First-principles data

Compound	Case	Method	Remark	Result
Nb_Ti in C49-TiSi₂(021) (Si termination, site depth 4.2 Å)	lattice parameters a < c < b	rev-vdW-DF2	this method missed its lab check on pure metals; the real surface would probably be partly covered by its own adatoms	substitution energy (Nb taken from solid Nb, Ti returned to solid Ti) 0.25 eV; segregation energy (from the like site 4.5 Å deep, negative if this site is favored) -0.06 eV
In-substituted Ru(101̄1) (one host atom replaced in the top layer)	-	r²SCAN+rVV10 on rescaled rev-vdW-DF2 geometries	the same calculation in rev-vdW-DF2 missed its lab check on pure metals	substitution energy (In taken from gaseous InH3 minus 3/2 H2, Ru returned to solid Ru) -3.69 eV; segregation energy (from the like site 4.4 Å deep, negative if this site is favored) -2.58 eV